Task: estimate the DFT-PBEsol result for KPb2PCl2 (space group P-6m2) (at a pressure of 4 GPa).
Answer: relative volume variation -8.970 %

Task: estimate the DFT-PBE result for BeCdSi2P4 (space group I-4) (at a pressure of 12 GPa).
Answer: relative volume variation -10.74 %

Task: estimate the DFT (LDA) result for BaSrZr2O6 (space group P4/mmm) (at a pressure of 3 GPa).
Answer: relative volume variation -1.623 %

Q: What does DFT-PBE give for ordered Sc0.8Al0.2N (space group I4/mmm) (at a pressure of 2.5 GPa)?
A: The relative volume variation is -1.205 %.

Q: What does PBE+D3(BJ) give for AlB2N3 (space group P6_3/mmc) (at a pressure of 1.5 GPa)?
A: The relative volume variation is -4.928 %.

Q: What does DFT-PBE give for kesterite-type copper zinc tin selenide (at a pressure of 1 GPa)?
A: The relative volume variation is -1.691 %.